First-principles data

At the r2SCAN meta-GGA level, defect complex of an oxygen vacancy and an added chlorine atom near the a-HfO2/a-In2O3 heterointerface (2.0 angstroms inside the HfO2 (amorphous) from interface 1) (remark: one site in one model; shallow levels aren't counted; includes a wider rearrangement of the stack) shows a q(EF = E_VBM), a-In2O3 of 3 e and a thermodynamically stable charge state for EF at the a-In2O3 CBM of 1 e.